crystal; case; functional; remark; binding energy of the Ir 4f7/2 photoemission line (zero at the Fermi level, calibrated using one measured line) [eV]; ΔEB(Ir 4f7/2) relative to the substrate line [eV]
O-covered Ir(111) (0.25 ML, fcc sites, 2×2); "surface Ir atom (bonded to 9 Ir, and to Cl of the adsorbate; 1.2 Å below the adsorbate-free surface's top heavy atom) beside intact adsorbed SiH3Cl, adsorbate coverage of 0.98 per nm²"; PBEsol ΔSCF on r²SCAN+rVV10 geometries; "its lab check passed, but had no case like this; at best metastable, as a reacted form is lower"; 60.37; -0.44